Calculated properties

Y on Ge's site next to interstitial H in alpha-quartz GeO2 (P3121) (charge +1, spin 1/2, about C1 symmetry, nucleus: O with 1 Ge at 1.70 Å and 1 Y at 2.06 Å, 3.0 Å from the atom with the most spin) was studied in r2SCAN on HSE06 geometries (remark: a lower, rearranged state exists), where its quadrupolar coupling constant χ of oxygen-17 equals -5.59 MHz and its Voronoi atomic spin population ρ equals 0.036 electrons.

Within r2SCAN, ZnO:Ce (P63mc, [Ce] = 1.2×10²¹ cm⁻³, 2.78% of Zn sites) (periodic array of neutral dopants, at the undoped r2SCAN lattice, site symmetry m, no spin-orbit coupling) (remark: not checked against measurements; another form is close in energy, and other methods may prefer it) is found to have a mean energy of the lowest majority-spin Ce f level in the conduction band (above the valence band edge) of 2.40 eV, a bottom of the lowest majority-spin Ce f level in the conduction band (above the valence band edge) of 2.25 eV, a top of the lowest majority-spin Ce f level in the conduction band (above the valence band edge) of 2.48 eV, a filling of the lowest majority-spin Ce f level in the conduction band of 90 % and a share on Ce of the lowest majority-spin Ce f level in the conduction band of 90 %.

Sc on Si's site next to interstitial F in 4H-SiC (P63mc) (4H polytype, charge 0, C1 symmetry) was studied in RPBE at r2SCAN's lattice, where its F–C bond length at the defect equals 1.445 Å.

Ir(100) slab with a CH3C adsorbate layer (1.19 nm² cell) was studied in RPBE//rev-vdW-DF2, where its average formation energy per adsorbate at a coverage of 0.8 nm⁻², relative to gas-phase CH4 and H2 equals 1.32 eV, its average formation energy per adsorbate at a coverage of 3.4 nm⁻², relative to gas-phase CH4 and H2 equals 1.33 eV, its average formation energy per adsorbate at a coverage of 5.0 nm⁻², relative to gas-phase CH4 and H2 equals 1.47 eV, its average formation energy per adsorbate at a coverage of 6.7 nm⁻², relative to gas-phase CH4 and H2 equals 1.55 eV, its average formation energy per adsorbate at a coverage of 7.6 nm⁻², relative to gas-phase CH4 and H2 equals 1.74 eV and its average formation energy per adsorbate at a coverage of 8.4 nm⁻², relative to gas-phase CH4 and H2 equals 1.91 eV.

Within PBEsol on rescaled r2SCAN geometries, an interstitial S atom (S_i) in Mo2C (Pbcn) (most stable site, S taken from S2 gas) (remark: not checked against measurements; the lowest interstitial has a host atom off its site, which may take a high barrier to reach; in the undisturbed crystal it would dissolve less, bind to vacancies more strongly and perhaps move faster) is found to have a solution energy without ZPE correction of 1.99 eV and a solution energy with zero-point vibrational energy (ZPVE) evaluated at the r2SCAN level of 2.04 eV.

a single Ni adatom on Ag(111) under 3% of biaxial tension was studied in transition-state theory on PBEsol with r2SCAN+rVV10's prefactor (remark: not checked against measurements; only a scale, as the barrier is under 3 kT), where its rate constant k_hop(25 °C) per path, easiest direction equals 1.4e+11 s⁻¹, its rate constant k_hop(100 °C) per path, easiest direction equals 2.4e+11 s⁻¹, its rate constant k_hop(250 °C) per path, easiest direction equals 4.4e+11 s⁻¹ and its rate constant k_hop(400 °C) per path, easiest direction equals 6.2e+11 s⁻¹.

the reaction TaCp2N* → TaCp2* + N* on N-terminated ε-TaN(10-11) was studied in RPBE//rev-vdW-DF2 (remark: an adsorbate's ring lies on the surface, and has nearly left its metal; the saddle has no imaginary mode on a rigid slab; the barrier may be far too high, as the path may not begin at the reactant's lowest pose), where its activation energy from the adsorbed reactant equals 1.85 eV.

Within DD-PBE0 on HSE06 geometries, Sc on Hf's site next to W on Hf's site in monoclinic HfO2 (P21/c) (charge 0, spin 1/2, about C1 symmetry, nucleus: Hf with 7 O at 2.04 to 2.29 Å, 3.39 Å from the atom with the most spin) (remark: hardly checked against measurements for such a metal; the isotropic part lacks core polarization) is found to have an isotropic component of the ¹⁷⁷Hf hyperfine tensor of 6.41 MHz and a ¹⁷⁷Hf anisotropic hyperfine parameter b (A∥ = a + 2b) of 0.75 MHz.

the reaction Mo(C6H6)2(g) + NH3(g) → MoN(s) + 6 C2H2(g) + 3/2 H2(g) was studied in rev-vdW-DF2 (remark: this method missed its lab check, putting depositions too far uphill), where its reaction energy without zero-point or thermal corrections equals 12.53 eV, its free energy change of the reaction at 200 °C, 1 bar of each gas equals 7.30 eV, its free energy change of the reaction at 300 °C, 1 bar of each gas equals 6.38 eV and its free energy change of the reaction at 400 °C, 1 bar of each gas equals 5.46 eV.

Within HSE06 on r2SCAN geometries, the recoil ejection of SiCl from the surface of Si0.5Ge0.5(100)-(2×1) with one H on each dimer atom, then H replaced by Cl at 1.6 per nm² (kick along the outward normal to the group SiCl as a whole, which has 3 Si-Ge bonds to the surface and whose Si lies 1.94 Å below the highest atom, 1.22 nm² cell at 0 K) (remark: not checked against measurements) is found to have an energy to remove a neutral SiCl fragment to infinity without any relaxation of 5.92 eV.

Within binary-encounter-Bethe (BEB) theory on G0W0 levels//ωB97X-D3(BJ), gaseous RuCpH(CO) (name: carbonyl(cyclopentadienyl)hydridoruthenium) (remark: not checked against measurements) is found to have a Maxwellian-averaged ionization rate coefficient at an electron temperature of 2 eV of 1.1e-15 m³/s, a Maxwellian-averaged ionization rate coefficient at an electron temperature of 3 eV of 6.9e-15 m³/s, a Maxwellian-averaged ionization rate coefficient at an electron temperature of 5 eV of 3.7e-14 m³/s and a Maxwellian-averaged ionization rate coefficient at an electron temperature of 10 eV of 1.7e-13 m³/s.

Ru(CO) adsorbed on Al-terminated RuAl(100) precovered with 16.7 O per nm² (1.07 nm² cell) was studied in rev-vdW-DF2 (remark: this method missed its lab check on clean surfaces; the surface itself rearranges; the layer rearranges into a lower form than its reference; the layer has a lower arrangement that the search missed), where its ΔE_form (ref. Ru(s), CH4(g), H2O(g), H2(g)) equals 3.04 eV.

A random distribution of Nb on the Rh sublattice of Rh (Fm-3m) (2.9 per 100 lattice sites) was studied in LDA on PBEsol geometries, where its electronic density of states at the Fermi energy, N(E_F) equals 1.2 states/(eV atom).

the gas-phase reaction In(SiH3)Cl2 → In(SiH3)Cl + Cl was studied in a collision-limit estimate on r2SCAN-D4//PBE0-D3(BJ) (remark: not checked against measurements), where its log10 of the upper limit to the high-pressure-limit rate constant (s⁻¹) at 200 °C equals -24.5, its log10 of the upper limit to the high-pressure-limit rate constant (s⁻¹) at 300 °C equals -17.2 and its log10 of the upper limit to the high-pressure-limit rate constant (s⁻¹) at 400 °C equals -12.1.

Within ωB97M-V/SMD//B3LYP-D4, the cleavage of the Ge–Ge bond in the Ge cluster model GeH2(GeH3)-GeH3 by aqueous OH⁻ (1 further explicit water, etchant at 1 mol/L, direct path with no adduct) (remark: this method missed its lab check; with so few waters the barrier may be far off; ωB97M-V's barriers for Ge and SiGe are far above those from measured etch rates) is found to have a gas-phase electronic contribution to the activation free energy at 25 °C of -66.9 kJ mol⁻¹, a continuum solvation contribution to the Gibbs energy of activation at 25 °C of 124.8 kJ mol⁻¹, a contribution of the zero-point energy change to the free energy of activation at 25 °C of -6.3 kJ mol⁻¹, a ΔH_therm contribution to ΔG‡(25 °C) of 1.1 kJ mol⁻¹ and an entropy correction (-TΔS) to the Gibbs activation energy at 25 °C of 38.6 kJ mol⁻¹.

Within r2SCAN+rVV10, adatom–rest-atom Si(111)(2×2) dosed from the pristine state to 0.7 adsorbed HF per nm² (1.53 nm² cell) (remark: a rebuilt layer, which a real surface needn't reach) is found to have a mean Bader charge of added H bonded to 1 Si of -0.66 e and a mean H-Si bond length for added H bonded to 1 Si of 1.494 Å.

gaseous BMe3(NCMe) (name: (acetonitrile)trimethylboron) was studied in binary-encounter-Bethe (BEB) theory on Hartree-Fock orbitals with an ωB97M-V threshold (remark: this method missed its lab check), where its maximum total electron ionization cross section σ_max equals 17.9 Å².

Hg substituting for Ga (HgGa) in zinc-blende GaP (charge 0, spin 1/2, about Cs symmetry, nucleus: Ga with 4 P at 2.33 to 2.37 Å, 2.33 Å from the atom with the most spin) was studied in DD-PBE0 on HSE06 geometries (remark: probably depends on the cell's size; sensitive to the k-mesh; the isotropic part lacks core polarization), where its isotropic hyperfine parameter a(⁶⁹Ga) equals -25.4 MHz and its b(⁶⁹Ga) (axial hf term, A∥ = a + 2b) equals -0.92 MHz.

Within HSE06, the Zr–F complex (ZrY–FO) in cubic Y2O3 (Ia-3) (charge +1, spin 1/2, on the Y site with 6 O at a mean 2.28 Å, about C1 symmetry, nucleus: O with 4 Y at 2.24 to 2.31 Å, 4.19 Å from the atom with the most spin) is found to have a ¹⁷O isotropic hyperfine coupling constant of -8.83 MHz, an anisotropic ¹⁷O hyperfine coupling constant b (A∥ = a + 2b) of -2.81 MHz, a quadrupolar coupling constant χ of oxygen-17 of -0.79 MHz, a quadrupolar asymmetry parameter η_Q of 0.70, a Voronoi atomic spin population ρ of 0.045 electrons and a spin-up minus spin-down s occupation in the atom's PAW sphere of 0.001 electrons.

A surface Al atom (bonded to 5 O; 1.4 Å below the adsorbate-free surface's top heavy atom) beside intact adsorbed NbCl5 on α-Al2O3 (0001) (hydroxylated, bridging OH: 15.3 nm⁻²) (coverage 0.73 per nm²) was studied in r2SCAN on r2SCAN+rVV10 geometries (remark: a bond of the surface opens), where its ground-state partial charge on Al from Bader analysis equals 2.50 e and its Bader charge on core-ionised Al, counting the hole's positive charge equals 2.96 e.

A regular Si-Si bond with added NH (charge 0; 1.2 Å into the Si from the interface; nearest its centre are N at 0.2 Å, H at 1.1 Å and Si at 1.6 Å) in a stack of SiO2 on Si(001) (model 3) was studied in PBEsol on HSE06 geometries (remark: atoms' shifts narrowly missed their lab check; one small model of the interface), where its defect-induced initial-state Si 2p core-level shift for one atom 3.1 Å from the defect center equals 0.11 eV, its defect-induced Si 2p core-level binding energy shift (initial-state approximation, single atom at 3.2 Å from the defect centre, lower-valued of 2 groups there) equals -0.23 eV, its initial-state contribution to the defect-induced Si 2p binding-energy shift ΔE_B of an individual atom 3.2 Å from the defect center (algebraically higher of 2 distinct shifts at that distance) equals -0.02 eV, its defect-induced initial-state O 1s core-level shift for one atom 3.4 Å from the defect center equals 0.15 eV, its defect-induced initial-state Si 2p core-level shift for one atom 3.4 Å from the defect center equals 0.03 eV and its defect-induced initial-state Si 2p core-level shift for one atom 3.6 Å from the defect center equals 0.01 eV.

the gas-phase dissociative electron attachment e⁻ + IrCp(vtms) → Ir(vtms)⁻ + Cp (vtms: vinyltrimethylsilane) was studied in B2GP-PLYP-D3(BJ)//ωB97X-D3(BJ) (remark: not checked against measurements), where its thermodynamic energy threshold E_thr at 0 K equals 3.39 eV.

a short-circuited Pt(111)/wurtzite Al0.67Sc0.33N(0001)/Pt(111) capacitor (8 cation planes thick, ordered alloy with zigzag chains of the rarer cation, fcc Pt strained to fit the film, abrupt single-domain model, with Al in place of the metal of the electrode's first plane at its top interface, polarized toward the top interface) was studied in RPBE on r2SCAN+rVV10 geometries (remark: not checked against measurements; an electrode reconstructed), where its ΔSBH_n (top interface, relative to unmodified) equals -0.77 eV.

Within PBE0-D3(BJ) on r2SCAN+rVV10 geometries, one CO2 molecule in vitreous As2Se3 (at one cell's lowest site, centred 2.81 Å from the nearest atom of the undisturbed glass, closest contact O to As 3.11 Å) (remark: not checked against measurements; a learned potential made the glass) is found to have an energy of solution from the gas phase (negative if energetically favourable) of -0.28 eV.